r2SCAN+rVV10 run on thortveitite-type As2Mg2O7, +2% uniaxial strain along [010] finished: calculated E_gap = 4.12 eV
DFT-PBEsol run on TaW5Mo4 (space group P4/mmm), +3% biaxial strain in the (001) plane (remark: doubtful: two programs disagree under PBEsol) finished: optical extinction coefficient at a wavelength of 589 nm = 3.710, optical extinction coefficient at a wavelength of 193 nm = 3.080
DFT-HSE06 run on molybdenum gold selenide (Mo2AuSe4) (space group Fd-3m, cubic) (remark: not the ground state) finished: average volume per atom = 23.0 Å³ per atom
DFT-r2SCAN run on Hg3S7SeZn5 (space group P3m1, trigonal) finished: electron band mass = 0.13 m0